Ge(100)(2×1)-Cl, one Cl atop each dimer atom, etch step Cl2(g) → Cl (on its neighbour Ge) + Cl (on the site's own Ge), with the surface's Ge-Ge (the named bond) parted (the first reaction of Cl2 near the Ge-Ge back bond of (*Ge)2GeCl2; once the site has reacted with 1 Cl2), 1.28 nm² cell by transition-state theory on rev-vdW-DF2//r²SCAN+rVV10 (remark: r2SCAN+rVV10 missed its lab check on barriers; another bond may react more easily; includes the strain of a crowded layer) -> log10 of the rate of crossing the barrier in s⁻¹ (from the gas at 1 Torr, per free site, 25 °C) -0.3, log10 of the rate of crossing the barrier in s⁻¹ (from the gas at 1 Torr, per free site, 250 °C) 1.0, log10 of the rate of crossing the barrier in s⁻¹ (from the gas at 1 Torr, per free site, 600 °C) 1.8, log10 of the rate constant of crossing the barrier in s⁻¹ (from the adsorbed state, 25 °C) 6.4, log10 of the rate constant of crossing the barrier in s⁻¹ (from the adsorbed state, 250 °C) 8.7
(101) face of α-cristobalite (SiO₂) bearing 4.9 single silanols (≡Si–OH) per square nanometre, reaction O-H* + Si2H6 → O-SiH2(SiH3)* + H2 (first ligand exchange), 1.63 nm² cell by transition-state theory on HSE06-D3(BJ)//r²SCAN+rVV10 with a CCSD(T) cluster correction (remark: r2SCAN+rVV10 missed its lab check on barriers) -> log10 of the rate of crossing the barrier in s⁻¹ (from the gas at 1 Torr, per free site, 100 °C) -17.6, log10 of the rate of crossing the barrier in s⁻¹ (from the gas at 1 Torr, per free site, 200 °C) -13.6, log10 of the rate of crossing the barrier in s⁻¹ (from the gas at 1 Torr, per free site, 300 °C) -11.0, log10 of the rate of crossing the barrier in s⁻¹ (from the gas at 1 Torr, per free site, 400 °C) -9.1, log10 of the rate constant of crossing the barrier in s⁻¹ (from the adsorbed state, 100 °C) -12.2, log10 of the rate constant of crossing the barrier in s⁻¹ (from the adsorbed state, 200 °C) -7.3